Calculated properties

Crystal	Symmetry	Method	Hole DOS effective mass [m₀]	Valence-band effective DOS at room temperature [per cm³]	Energy offset ΔE to the next same-spin valence band [eV]
NiPdI$_{4}$	C2/m	r2SCAN+U+rVV10	2.9	1.3e+20	0.02
FeVSe$_{3}$	P2$_{1}$	r2SCAN+rVV10	8.0	5.7e+20	0.00